First-principles data

GGA-PBE run on Co₂EuSi₂ (101) surface (space group I4/mmm, No. 139), 3.6 Å film finished: work function = 4.70 eV
WC run on Pt, (111) film, about 9 Å thick finished: work function = 5.83 eV
r²SCAN run on Janus PtSSe, sheet, 4 layers (remark: doubtful) finished: work function = 5.83 eV
r²SCAN run on MoSi₆W₂ (001) surface (space group C222, No. 21), 19.8 Å film finished: work function = 4.12 eV
r²SCAN run on TiSb2 (space group I4/mcm), (101) surface, 6.6 Å film finished: work function = 4.44 eV
PBE+D3(BJ) run on HfSeTe (space group P3m1, No. 156), sheet, 3 layers (remark: doubtful) finished: work function = 4.84 eV
r²SCAN run on Mn2SiGe (space group P21), (100) surface, 9.2 Å film (remark: doubtful) finished: work function = 4.43 eV
GGA-PBEsol run on Ge₂NiPd₂Ru (001) surface (space group P4̄m2, No. 115), 19.2 Å film finished: work function = 4.80 eV
PBE+D3(BJ) run on Sb4SSe2Te3, neutral Sb vacancy (next to 2 S, 3 Se and 1 Te) in a sheet, 20-atom cell (remark: doubtful) finished: work function = 5.16 eV
GGA-PBEsol run on Al₂Ru (100) surface (space group I4/mmm, No. 139), 6.3 Å film finished: work function = 4.36 eV
rVV10 run on Br₂PtSb₂Zr (space group Pm, No. 6), sheet, 2 layers (remark: doubtful: the cells may differ in a second way, such as a distortion that only some of them made, so their differences needn't come from the stated change) finished: work function = 4.85 eV
GGA-PBE run on PtSeTe (112̄0) surface (space group P3m1, No. 156), 5.9 Å film finished: work function = 4.98 eV
GGA-PBEsol run on LaSbSc (100) surface (space group I4/mmm, No. 139), 6.7 Å film finished: work function = 3.15 eV
r²SCAN run on LiPtSc₂ (110) surface (space group Fm3̄m, No. 225), 4.6 Å film finished: work function = 3.45 eV
GGA-PBEsol run on orthorhombic BCr (001) surface, 7.2 Å film (remark: doubtful) finished: work function = 4.72 eV; vs observed: BCr (Cmcm): work function 3.03 eV (298 K)
WC run on TiFe (space group Pm-3m), (110) surface, 12.4 Å film finished: work function = 4.51 eV
GGA-PBEsol run on AlCoN₂Ti₄ (112̄0) surface (space group P6̄m2, No. 187), 5.9 Å film finished: work function = 3.31 eV
GGA-PBEsol run on Sb₂SnTe₄, titanium atom occupying an antimony lattice site in a sheet, 1 in 8 (remark: doubtful) finished: work function = 4.16 eV
r2SCAN+rVV10 run on CrB-type SiSr (001) surface (space group Cmcm, No. 63), 8.1 Å film finished: work function = 3.05 eV
GGA-PBEsol run on rocksalt BiY (110) surface (space group Fm3̄m, No. 225), 11.0 Å film finished: work function = 3.91 eV
r²SCAN run on CoCuNi (110) surface (space group I4mm, No. 107), 7.1 Å film finished: work function = 4.56 eV
GGA-PBE run on dhcp La (0001) surface (space group P6₃/mmc, No. 194), 15.2 Å film finished: work function = 3.13 eV; vs observed: La (A3 (hexagonal), P63/mmc): work function 3.3 eV (thermionic emission)
r²SCAN run on Ge₂Si₄W₃ (010) surface (space group C2/m, No. 12), 4.6 Å film finished: work function = 4.60 eV
LDA run on PdSi₂Ti (010) surface (space group P2₁/m, No. 11), 5.3 Å film finished: work function = 4.45 eV